First-principles data

- WMoTe4 (space group Amm2): BEEF-vdW ΔH_f -0.13 eV/atom
- SnMo3SSe7 (space group Pm): DFT-LDA electronic density of states near the Fermi level (within about 0.4 eV) 0.261 states/eV per atom
- Cs5AgAs2 (space group R-3m): DFT (PBEsol) ΔH_f -0.34 eV/atom
- CsFeF6 (space group R-3m): r2SCAN meta-GGA reciprocal of the direction-averaged inverse hole effective mass 5.077 m_0, C11 36.56 GPa, C12 14.83 GPa, C13 5.93 GPa, C33 39.44 GPa, C44 -0.15 GPa